Calculated properties

Ti2Ru3Sn (P-3m1) by PET-OMat-S (machine-learned potential) => shear modulus (Hill average) 104.2 GPa, Young's modulus (Hill average) 265.7 GPa, elastic constant C11 333.0 GPa, elastic constant C12 129.8 GPa, elastic constant C13 131.5 GPa, elastic constant C33 319.1 GPa